{"compound": "cubic copper(110)/trigonal silicon nitride (10-10) interface", "method": "r2SCAN+rVV10", "remark": "this method failed a lab check: work of separation", "work of interfacial separation [J/m^2]": 2.14}
{"compound": "Im-3m Cs(100) on Fm-3m LaS(100)", "method": "r2SCAN+rVV10", "work of interfacial separation [J/m^2]": 0.249, "shortest interatomic distance across the interface [Å]": 3.48, "work function of Cs minus that of LaS [eV]": 0.0236}
{"compound": "P63/mmc Tb(0001) on P63/mmc Mg(0001)", "method": "r2SCAN+rVV10", "work of interfacial separation [J/m^2]": 1.84, "shortest interatomic distance across the interface [Å]": 3.17, "work function of Tb minus that of Mg [eV]": -0.525}
{"compound": "cubic NdHg(110)/cubic gold(111) interface", "method": "r2SCAN+rVV10", "work of interfacial separation [J/m^2]": 2.51, "shortest interatomic distance across the interface [Å]": 2.83, "work function of NdHg minus that of Au [eV]": -1.80}